Simulation summary

- O-site N dopant in low-density a-InGaZnO₄ (5.24 g/cc), mean value over the sites: HSE06 (remark: a learned potential made the glass; not checked against measurements, and a related check on crystals missed; a single hole may be bound too weakly) (+/0) defect level below the bottom of the conduction band 1.31 eV, (0/-) defect level below the bottom of the conduction band 0.83 eV, (+/0) defect level above the top of the valence band 1.22 eV, (0/-) defect level above the top of the valence band 1.70 eV
- Li5Ni3N3 (space group P-62m), r2SCAN structure: HSE06 + Boltzmann transport with a constant relaxation time (remark: the same calculation in r2SCAN missed its lab check on Hall coefficients for a constant mean free path; a component's sign depends on the scattering that is assumed; so anisotropic that a polycrystal's value can lie far from the mean; numerically unsure, as it hardly conducts in one direction) ordinary Hall effect (OHE) coefficient in a weak a-axis magnetic field at 295 K (negative for electrons) -0.303 ×10⁻¹⁰ m³/C, low-field ordinary Hall coeff. (295 K, B ∥ c, n-type negative) -15.0 ×10⁻¹⁰ m³/C, directional mean of the ordinary Hall coefficient for ωcτ ≪ 1 at 295 K (RH < 0 for electrons) -5.21 ×10⁻¹⁰ m³/C
- Rh (space group Fm3̄m, cubic), under uniaxial tension along [100], all other stress components relaxed: r²SCAN (remark: run without spin, though a magnetic state lies lower at the highest stress; past the first instability in r2SCAN) shortest Rh–Rh bond length at peak stress among bonds present in the unstrained crystal 2.52 Å, max. Rh-Rh interatomic distance at max. stress (zero-strain neighbor list) 3.05 Å
- gaseous FeCl2(CO)3⁻, doublet, anion of: tricarbonyldichloroiron: r2SCAN-D4//ωB97X-D3(BJ) quartet-state electronic energy with respect to the doublet state 1.11 eV
- wz-Al₀.₆₇Sc₀.₃₃N with a cation-site Y concentration of 16.7%, (0001) film, equibiaxial strain +2%, one SQS realization (Al₂₄Sc₁₆Y₈N₄₈), single polarization domain: r2SCAN+rVV10 (remark: this method missed its lab check) effective thin-film piezoelectric coefficient d33,f (substrate-clamped, along the surface normal) 24.19 pm/V
- F_O in amorphous In-Ga-Zn-O (In:Ga:Zn = 4:2:3), O site, original bond lengths Ga–O 1.88 Å, Zn–O 2.05 and 2.06 Å, In–O 2.41 Å: DD-PBE0 (remark: a learned potential made the glass; not checked against measurements; one site in one model) reaction energy for filling the oxygen vacancy with ½F₂ (charge state 0 → +1, Fermi level at the CBM, negative if favorable) -4.07 eV, reaction energy for filling the oxygen vacancy with ½F₂ (charge state +2 → +1, Fermi level at the CBM, negative if favorable) -5.24 eV
- bixbyite In₂O₃, substitutional Zr on the In site (Zr_In), +1 charge state on the C2 indium site, excluding phonon scattering by free carriers: HSE06 (partly with r2SCAN force constants) + T-matrix and Boltzmann transport (remark: the same calculation in r2SCAN missed its lab check on dopants that give free carriers; the defect's scattering is probably a little low) defect concentration for a 10% reduction in lattice thermal conductivity at 300 K 5.7e+20 cm^-3
- dissociative electron attachment to gas-phase SnClBr₃ yielding SnClBr₂⁻ + Br: PBE0-D3(BJ)//ωB97X-D3(BJ) (remark: not checked against measurements) thermochemical threshold Eth(0 K) -1.01 eV
- reaction SiN(C(CH3)(NCH3))(CH3)* → Me-amd* + Si* on Si-terminated NiSi2(111), Me-amd: N,N'-dimethylacetamidinate: harmonic transition-state theory on rev-vdW-DF2 (remark: this method missed its lab check on barriers) log10 of the forward rate constant in s⁻¹ at 200 °C 7.7, log10 of the forward rate constant in s⁻¹ at 300 °C 8.8, log10 of the forward rate constant in s⁻¹ at 400 °C 9.5, common logarithm of the rate constant of the back reaction in s⁻¹ per site, at 300 °C and unit coverages 5.6
- tetragonal P42/nmc ZrO₂ with Nd substituting 6.25% of the cation sites and charge-compensating vacancies on 1.56% of the O sites, epitaxially strained to the (111) plane of the polar phase at 0% biaxial strain, in its own lowest-energy orientation, single Zr₃₀Nd₂O₆₃ SQS: PBEsol (remark: not checked against measurements; the tetragonal cell is distorted, and is tetragonal only on average) smallest pseudocubic lattice constant 5.102 Å, intermediate pseudocubic lattice constant 5.128 Å, longest pseudocubic axis 5.182 Å
- the gas-phase reaction SiCl3OC(CH3)(CHC(CH3)(O)) → CH3C(O)CHCCH2 + SiCl3OH: transition-state theory on CCSD(T)//PBE0-D3(BJ) with Lindemann falloff (remark: the same calculation in ωB97M-V missed its lab check on main-group rates) log10 k (s⁻¹) at 300 °C in 100 Pa N₂ -13.2
- a shorted capacitor of polar (Pca21) Hf0.5Zr0.5O2 (001) between Mo(110) electrodes, 6 cation planes thick, ordered alloy, bcc Mo strained to fit the film, abrupt single-domain model, polarization counted from cubic fluorite: LDA on r2SCAN+rVV10 geometries (remark: the same calculation in r2SCAN+rVV10 missed its lab check; the film is so thin that its interfaces distort its middle; includes any change in the interface's bonding) change in the interfacial barrier EC − EF on ferroelectric switching (P away from minus toward the electrode) 0.14 eV
- substitutional Al on the Si sublattice at the Σ5 (310)/[001] STGB in fluorite CoSi₂, segregation site: most compressed Si, boundary area per solute atom = 0.89 nm²: r²SCAN (remark: not checked against measurements) impurity segregation energy with respect to a substitutional lattice site in bulk CoSi₂ (negative if bound) 0.09 eV
- monoclinic HfO₂ (space group P2₁/c, monoclinic), W at an interstitial site (Wᵢ), charge -1, spin 1/2, about C1 symmetry, nucleus: O with 3 Hf at 2.10 to 2.17 Å and 1 W at 2.17 Å, 2.17 Å from the atom with the most spin: HSE06 ¹⁷O principal hyperfine coupling constant (smallest in magnitude) 0.90 MHz, principal component of A(¹⁷O) with the second-largest magnitude -1.55 MHz, largest-magnitude principal value of the ¹⁷O hyperfine tensor -8.82 MHz, core contribution to the ¹⁷O Fermi contact term 1.49 MHz
- amorphous HfO2 on monolayer MoS2, O vacancy (charge +2; 2.1 Å into the amorphous HfO2 from the interface; nearest its centre are O at 1.7 Å, Hf at 2.3 Å and O at 2.3 Å) in a stack: PBEsol on HSE06+D3(BJ) geometries (remark: atoms' shifts narrowly missed their lab check; one small model of the interface) initial-state contribution to the defect-induced O 1s binding-energy shift of an atom 1.7 Å from the defect's center 0.37 eV, initial-state contribution to the defect-induced Hf 4f binding-energy shift of an atom 2.3 Å from the defect's center 0.32 eV, initial-state contribution to the defect-induced O 1s binding-energy shift of an atom 2.3 Å from the defect's center 0.99 eV, initial-state contribution to the defect-induced Hf 4f binding-energy shift of an atom 2.4 Å from the defect's center -0.03 eV, initial-state contribution to the defect-induced O 1s binding-energy shift of an atom 2.6 Å from the defect's center 0.37 eV, initial-state contribution to the defect-induced Hf 4f binding-energy shift of an atom 2.6 Å from the defect's center 0.34 eV
- cleavage of iodine from surface-bound AlClI₃, with AlClI₂ and I both staying adsorbed, on Al₃Ti(110) terminated by aluminum: rev-vdW-DF2 (remark: this method missed its lab check; a bond is so stretched that an adsorbate may be little more than its pieces; further bonds break past the saddle) ETS − EIS, with the adsorbed reactant as initial state 0.01 eV